Computed values

At the r2SCAN+U level, Mn7(PO4)6 (P-1) shows a B0 of 75 GPa. Measurements on CuAlS2 (I-42d) find a band gap of 3.45 eV. According to r2SCAN's bands with HSE06's correction to the gap (with spin-orbit coupling), chalcopyrite copper aluminum disulfide (temperature: 600, carriers: electrons, doping: 19) has a theoretical electronic band gap Eg with SOC included of 3.13 eV. According to r2SCAN, tetragonal ordered HgSe0.5S0.5 (P-4m2, tetragonal) has an E_f of -0.2 eV per atom. At the first-order quasi-harmonic phonons in HSE06 (with r2SCAN's k-mesh correction) level, MgZn3Se4 (P-43m) shows a vibrationally corrected HSE06 volume V at room temperature of 24.15 Å³ per atom and a fraction of the positive expansion contribution compensated by NTE modes (mode Grüneisen parameter γi < 0) at room temperature, calculated with HSE06 of 19 %.